First-principles data

Crystal & Symmetry & Case & Theory & Result \\
\hline
Tl2Te5 & I4/m & - & GGA-PBEsol & Voigt–Reuss–Hill shear modulus 10.19 GPa; aggregate Young's modulus Y (VRH) 25.88 GPa; elastic stiffness constant C11 38.03 GPa; elastic stiffness constant C12 5.51 GPa; elastic stiffness constant C13 9.79 GPa; elastic stiffness constant C33 44.18 GPa \\
NiCrS2Br2 & - & sheet & AM05 & average DOS within approximately ±0.2 eV of the Fermi level 0.461 states/eV per atom; maximum spin magnetic moment on a single atom 2.695 μ_B \\
TaWS2Se2 & P3m1 & (0001)-plane biaxial strain: -2.4%, cell clamped out of plane & vdW-DF-cx & average DOS within approximately ±0.2 eV of the Fermi level 0.441 states/eV per atom \\
TaSnTe4 & P2/m & - & rVV10 & average DOS within approximately ±0.2 eV of the Fermi level 0.482 states/eV per atom \\
CuAu-I ordered InGaAs2 & P-4m2 & +3% uniaxial strain along [110] & GGA-PBE & V/N 26.9 Å³ per atom \\
LiCo6P4 & P-6m2 & -2% biaxial strain in the (11-20) plane & PET-OMAD-S (machine-learned potential) & E(ε) − E(0) 10.41 meV/atom; mean in-plane normal stress in the tension-positive convention -7.961 GPa \\
GaS & - & two-dimensional crystal, +1.6% in-plane uniaxial strain perpendicular to the shortest lattice vector & r²SCAN & lowest optical phonon frequency at Γ (imaginary shown as negative) 72.32 1/cm \\
YRe2SiC & Cmcm & uniaxial [100] strain of +1.5% & revPBE & calculated energy band gap 0.00 eV \\
Li4AgInSn2 & R-3m & - & GGA-PBEsol & E_f -0.35 eV per atom \\
GeSiN2O & Cm & uniaxial [100] strain of +0.5% & PET-MAD-S 1.6 (machine-learned potential) & V/N 12.8 Å³ per atom \\
BaLiAgGeSe4 & I-4 & uniaxial [001] strain of +2% & GGA-PBEsol & V/N 25.6 Å³ per atom \\
Tl2SnCl6 & Fm-3m & -2.4% isotropic strain within the (001) plane & PBEsol0 & calculated energy band gap 4.22 eV \\